First-principles data

samarium vanadium oxide SmVO₄ in P2₁/c by r²SCAN+U => G 48 GPa, modulus of elasticity in tension 126 GPa
BeGa₂GeN₄ in I4̄2m by HSE06 => theoretical smallest valence-to-conduction band separation at the same k-point 3.85 eV